Simulation summary

## MoReS₃Se (space group P2/m), free-standing 2D crystal, 4L
v2-sregTM results
work function φ: 4.38 eV

## Rh₂AgGa₂ (space group P4/mbm), (100) slab, slab thickness = 14.2 Å
HSE06 hybrid DFT results
work function φ: 4.32 eV

## HfTiMoNi (space group F4̄3m), (110) slab, slab thickness = 6.6 Å
r2SCAN meta-GGA results
work function φ: 4.34 eV

## YScCu, (110)-oriented film, ~12 Å thick, indexed on the ordered crystal's axes, outermost Cu replaced by Zn
DFT (PBEsol) results
work function φ: 3.34 eV

## Ti₄GaC₂S (space group P6̄m2), (112̄0) slab, slab thickness = 4.7 Å
r2SCAN meta-GGA results
work function φ: 3.83 eV

## VPd (space group P4/mmm), (110) surface, 9.4 Å film
DFT-LDA results
work function φ: 4.73 eV

## Zr2Ni2In (space group Cmmm), (100) surface, 7.8 Å film
BEEF-vdW results
work function φ: 4.07 eV

## TiW₄ (space group I4/m), (110) slab, slab thickness = 19.9 Å
MS-PBEl results
work function φ: 3.99 eV

## ZrNiGe (space group Pnma), (100) surface, 6.5 Å film
r2SCAN meta-GGA results
work function φ: 4.41 eV

## NiAuIn₂ (space group P3̄m1), (101̄0) slab, slab thickness = 3.6 Å
HSE06 hybrid DFT results
remark: doubtful
work function φ: 3.90 eV

## AgIn₁₂Bi₆ (space group R3̄), (101̄1) slab, slab thickness = 16.2 Å
r2SCAN meta-GGA results
work function φ: 3.98 eV

## Pt₂NiAl₄ (space group R3̄m), (101̄0) slab, slab thickness = 6.0 Å
vdW-DF3-opt2 results
work function φ: 4.51 eV

## Zr₃O₂ (space group R3̄c), (101̄1) slab, slab thickness = 9.2 Å
DFT (PBEsol) results
work function φ: 2.96 eV

## In3AlSb4 (space group C2/m), (100) surface, 21.0 Å film
r2SCAN meta-GGA results
work function φ: 4.57 eV

## Ta₇Mo (space group I4/mmm), (100) slab, slab thickness = 6.9 Å
r²SCAN+rVV10 results
work function φ: 4.94 eV

## V₁₁Co (space group Immm), (001) slab, slab thickness = 6.1 Å
DFT (PBEsol) results
work function φ: 4.90 eV

## Zr4Zn3Al (space group P4/mmm), (110) surface, 6.5 Å film
optPBE-vdW results
work function φ: 3.96 eV

## Hf2ZnC (space group P63/mmc), (10-10) surface, 8.4 Å film
r2SCAN meta-GGA results
work function φ: 3.78 eV

## Zr₅Cu₂Al (space group I4/mmm), (100) slab, slab thickness = 6.4 Å
HSEsol results
work function φ: 3.75 eV

## Ir₃B₂ (space group Fdd2), (010) slab, slab thickness = 9.0 Å
BEEF-vdW results
work function φ: 5.41 eV

## ThAu2In, (110) film, about 12 Å thick, with Ag for the outermost Au
HSE06 hybrid DFT results
work function φ: 3.88 eV

## Ba₃Ag₅, (110)-oriented film, ~9 Å thick, outermost Ba replaced by La
r2SCAN meta-GGA results
work function φ: 2.87 eV

## PdPb₂ (space group I4/mcm), (100) slab, slab thickness = 17.2 Å
SG4 results
work function φ: 3.71 eV

## YScPd₄Sn₂ (space group R3̄m), (112̄0) slab, slab thickness = 4.6 Å
r2SCAN meta-GGA results
work function φ: 3.50 eV